Simulation summary

1. monoclinic V2O5 (vanadium pentoxide) (space group C2/m, No. 12): r²SCAN+D4 layer exfoliation energy 10.6 meV Å⁻²
2. monoclinic PdAg2 (space group C2/m, No. 12): r²SCAN bulk modulus K 127 GPa